Q: What does r2SCAN give for neutral Pd_{Te} (5-fold site) in LaPd6Te2 [Cm, No. 8] (36-atom supercell)?
A: The electronic DOS in a window of about ±0.4 eV centered on the Fermi energy is 0.502 states/eV per atom.

Q: What does MS-B86bl give for Zr2Mo3Ir [P63/mmc, No. 194]?
A: The electronic DOS in a window of about ±0.4 eV centered on the Fermi energy is 0.804 states/eV per atom.

Task: estimate the r2SCAN result for neutral B_{i} in Ni6InSn [P-6m2, No. 187] (24-atom supercell).
Answer: electronic DOS in a window of about ±0.4 eV centered on the Fermi energy 0.708 states/eV per atom

Task: estimate the HSE06 result for Y4PtSe2S [P2/m].
Answer: electronic DOS in a window of about ±0.4 eV centered on the Fermi energy 0.443 states/eV per atom